[DFT (PBEsol)] ScNbSi4 [F222]: computed band gap = 0.00 eV